compound	symmetry	system	method	atomic volume [Å^3/atom]
InGaZnO<sub>4</sub>	R3m, rhombohedral	-1.5% uniaxial strain along [0001]	GGA-PBEsol	11.7
HfTi<sub>3</sub>Si<sub>4</sub>	Pmn2<sub>1</sub>, orthorhombic	-1.5% biaxial strain in the (001) plane	DFT-LDA	14.4
MgLa<sub>2</sub>O<sub>4</sub>	I4/mmm, tetragonal	+1.6% biaxial strain in the (001) plane	LAK	14.1
InGa<sub>3</sub>Se<sub>3</sub>S	P3m1, trigonal	-1.6% biaxial strain in the (0001) plane	SevenNet-l3i5+D3(BJ) (machine-learned potential)	24.5